HSE06-D3(BJ)//r2SCAN+rVV10 run on a-SiO2 slab with 4.1 surface OH per nm², reaction [C4H10O2Si]H* + RuO4 → [C4H10O2Si]ORuO2(OH)* at a full inhibitor layer of butyltrihydroxysilane (bound by Si(nBu)(OH)3 + H* → SiC4H11O2* + H2O; 2.8 per nm²), slab cell with a surface area of 1.45 nm² (remark: not checked against measurements; one patch of a glass that a learned potential made; the slab has a lower form) finished: transition-state energy (relative to the separated reactants) = 0.73 eV, activation barrier (from the adsorbed state) = 1.21 eV, reaction energy (from the separated reactants to the adsorbed products) = -1.53 eV
r2SCAN+rVV10 run on amorphous Si3N4 with 4.3 NH2 and 4.3 NH per nm², reaction Mo(CO)6 → MoC6O6(NH2)* (in which the surface's Si-N bond parts, with what it took from the surface in brackets) at a full inhibitor layer of butylamine (bound by BuNH2 → C4H11N*; 1.7 per nm²), less one molecule per cell,, 1.16 nm² cell (remark: not checked against measurements; its edge-sharing tetrahedra may be unusually reactive; one patch of a glass that a learned potential made; the slab has a lower form) finished: transition-state energy (relative to the separated reactants) = 0.66 eV, activation barrier (from the adsorbed state) = 1.26 eV, shift of the transition-state energy by the inhibitor (inhibited less uninhibited surface, each at its best site) = -0.33 eV, reaction energy (from the separated reactants to the adsorbed products) = -0.79 eV
r2SCAN+rVV10 run on bare W(110) surface, reaction HfCp(NMe2)3 → Hf(C5H5)(NMe2)2* + NMe2* (HfCp(NMe2)3 = (cyclopentadienyl)tris(dimethylamido)hafnium) at a full inhibitor layer of trimethoxy(phenyl)silane (bound by SiPh(OMe)3 → SiC9H13O3* + ½ H2; 1.3 per nm²), slab cell with a surface area of 1.48 nm² (remark: not checked against measurements; from a constrained structure, not a true saddle) finished: transition-state energy (relative to the separated reactants) = 2.42 eV, activation barrier (from the adsorbed state) = 3.60 eV, shift of the transition-state energy by the inhibitor (inhibited less uninhibited surface, each at its best site) = 5.39 eV
HSE06-D3(BJ)//r2SCAN+rVV10 run on a-HfO2 slab with 6.7 surface OH per nm², reaction [CH3O3S]* + HfCp(NMe2)3 → NMe2* + [CH3O3S]Hf(C5H5)(NMe2)2* (HfCp(NMe2)3 = (cyclopentadienyl)tris(dimethylamido)hafnium) at a full inhibitor layer of methanesulfonic acid (bound by MeSO3H + OH* → CH3SO3* + H2O; 4.2 per nm²), less one molecule per cell,, slab cell with a surface area of 1.19 nm² (remark: not checked against measurements; from a constrained structure, not a true saddle; one patch of a glass that a learned potential made; the reference layer relaxed to a lower form) finished: transition-state energy (relative to the separated reactants) = 0.75 eV, activation barrier (from the adsorbed state) = 1.80 eV
r2SCAN+rVV10 run on bare Al(111) surface, reaction MoO2Cl2 → MoOCl2* + O* (dissociative adsorption), lateral cell area of 1.10 nm² (remark: this method missed its lab check on barriers; a barrierless path may exist; a higher saddle may lie on the way; a lower path may exist; other bonds change too; the saddle covers only a later part of the step) finished: transition-state energy (relative to the separated reactants) = -2.95 eV, reverse barrier = 1.14 eV
rev-vdW-DF2//r2SCAN+rVV10 run on a-Al2O3 slab with 7.2 surface OH per nm², reaction O-[C4H12NSi]* + Hf(NMe2)4 → O-Hf(NMe2)3* + [C4H12NSi]NMe2 (Hf(NMe2)4 = tetrakis(dimethylamido)hafnium) at a full inhibitor layer of bis(dimethylamino)dimethylsilane (bound by SiMe2(NMe2)2 + H* → SiC4H12N* + C2H7N; 1.8 per nm²), slab cell with a surface area of 1.11 nm² (remark: not checked against measurements; from a constrained structure, not a true saddle; one patch of a glass that a learned potential made; the slab has a lower form) finished: transition-state energy (relative to the separated reactants) = 1.72 eV, activation barrier (from the adsorbed state) = 2.27 eV
optB88-vdW//r2SCAN+rVV10 run on a-TiO2 slab with 4.1 surface OH per nm², reaction O-H* + Ru(acac)3 → O-Ru(acac)2* + Hacac (Ru(acac)3 = tris(acetylacetonato)ruthenium), slab cell with a surface area of 1.46 nm² (remark: r2SCAN+rVV10 missed its lab check on barriers; one patch of a glass that a learned potential made; the saddle covers only part of the step) finished: transition-state energy (relative to the separated reactants) = -0.47 eV
optB88-vdW//r2SCAN+rVV10 run on bare Ru(0001) surface, reaction Ru(EtCp)2 → C14H17Ru* + H* (by C-H scission; Ru(EtCp)2 = bis(ethylcyclopentadienyl)ruthenium) at a full inhibitor layer of 3-hexyne (bound by hexyne → C6H9* + ½ H2; 3.2 per nm²), less one molecule per cell,, slab cell with a surface area of 1.57 nm² (remark: not checked against measurements) finished: transition-state energy (relative to the separated reactants) = 0.28 eV, activation barrier (from the adsorbed state) = 1.21 eV, shift of the transition-state energy by the inhibitor (inhibited less uninhibited surface, each at its best site) = 1.95 eV, reaction energy (from the separated reactants to the adsorbed products) = -0.35 eV
rev-vdW-DF2//r2SCAN+rVV10 run on bare Mo(110) surface, reaction Hf(MeCp)2Me(OMe) → Hf(MeCp)2Me* + OMe* (Hf(MeCp)2Me(OMe) = methoxo(methyl)bis(methylcyclopentadienyl)hafnium), slab cell with a surface area of 1.12 nm² (remark: r2SCAN+rVV10 missed its lab check on barriers; a higher saddle may lie on the way; crowded by its periodic images) finished: transition-state energy (relative to the separated reactants) = -1.76 eV
optB88-vdW//r2SCAN+rVV10 run on clean (100) surface of TiN, reaction [C4H9O3P]H* + MoO2Cl2 → [C4H9O3P]MoO2Cl* + HCl at a full inhibitor layer of butylphosphonic acid (bound by BuPO3H2 → PC4H10O3* + ½ H2; 5.6 per nm²), less one molecule per cell,, slab cell with a surface area of 1.78 nm² (remark: not checked against measurements; the top may be a constrained point on the way into the layer) finished: transition-state energy (relative to the separated reactants) = -0.12 eV
rev-vdW-DF2//r2SCAN+rVV10 run on amorphous WO3 surface bearing 4.1 OH groups per square nanometer, a model of the native oxide on W metal, reaction Mo(C6H6)2 → Mo(C6H6)* + C6H6, slab cell with a surface area of 1.46 nm² (remark: r2SCAN+rVV10 missed its lab check on barriers; a lower path may exist; a structure isn't fully relaxed; from a constrained structure, not a true saddle; may be too low, as electrons probably enter the slab's coarsely sampled conduction band; one patch of a glass that a learned potential made) finished: transition-state energy (relative to the separated reactants) = -0.20 eV
r2SCAN+rVV10 run on bare Co(0001) surface, reaction HfCl4 → HfCl4* (between the inhibitors) at a full inhibitor layer of (dimethylamino)trimethylsilane (bound by SiMe3(NMe2) → SiC5H14N* + ½ H2; 2.0 per nm²), slab cell with a surface area of 1.47 nm² (remark: not checked against measurements; the inhibitors move aside, over an unknown barrier; the top may be a constrained point on the way into the layer) finished: transition-state energy (relative to the separated reactants) = -0.51 eV, activation barrier (from the adsorbed state) = 0.12 eV
HSE06-D3(BJ)//r2SCAN+rVV10 run on a-Ta2O5 slab with 4.7 surface OH per nm², reaction O-H* + HfCl4 → O-HfCl3* + HCl at a full inhibitor layer of bis(dimethylamino)dimethylsilane (bound by SiMe2(NMe2)2 + H* → SiC4H12N* + C2H7N; 3.1 per nm²), less one molecule per cell,, slab cell with a surface area of 1.27 nm² (remark: not checked against measurements; one patch of a glass that a learned potential made; other bonds change too; the slab has a lower form) finished: transition-state energy (relative to the separated reactants) = -0.37 eV, shift of the transition-state energy by the inhibitor (inhibited less uninhibited surface, each at its best site) = 1.18 eV, reaction energy (from the separated reactants to the separated products) = -0.40 eV